{"formula": "Hf0.5Zr0.5O2, tetragonal, S.G. P42/nmc, cation sites 3.12% Ge and 3.12% Ce", "case": "stress-free, one quasi-random Hf15Zr15GeCeO64 cell", "xc": "r2SCAN+rVV10", "effective coordination number of Ge": 4.0, "mean bond length of Ge [Å]": 1.791, "effective coordination number of Hf": 6.5, "mean bond length of Hf [Å]": 2.134, "effective coordination number of Zr": 6.7, "mean bond length of Zr [Å]": 2.153}